crystal & theory & remark & computed Tauc gap energy ET [eV] & refractive index at a wavelength of 633 nm \\
\hline
amorphous Ta0.52Si0.28Hf0.2O2.26 & r2SCAN with HSE06's shift & a learned potential made the glass & 5.07 & 1.918 \\